DFT results

| formula | space group | theory | theoretical band gap [eV] |
|---|---|---|---|
| Cs₂KTlF₆ | Fm3̄m, No. 225 | HSE06 hybrid DFT | 5.85 |
| LuWO₄Cl | P1̄, No. 2 | HSE06 hybrid DFT | 4.79 |
| Na₂CrCl₄ | P2₁/c, No. 14 | HSE06 hybrid DFT | 3.48 |
| MnCr2F8 | I-42m | HSE06 hybrid DFT | 4.46 |